DFT results

Calculations on the (010) surface plane of vanadyl molybdate in Cm, no. 8 (slab thickness = 7.4 Å) with DFT-r2SCAN yield an ionization potential of 5.3 eV.
With HISS, we obtain for the (100) surface plane of AuKBr3 in C2/m, no. 12 (slab thickness = 10.8 Å) a theoretical smallest direct gap of 1.551 eV.
Calculations on the (100) surface of FrVTe2 in C2/c (11.3 Å film) with r²SCAN+D3(BJ)-ATM yield a work function φ of 3.6 eV.
With DFT-PBEsol, we obtain for MoW3NbC5 in P3m1, no. 156 a density of electronic states g(E) within roughly 0.4 eV on either side of the Fermi level of 0.300 states/eV per atom.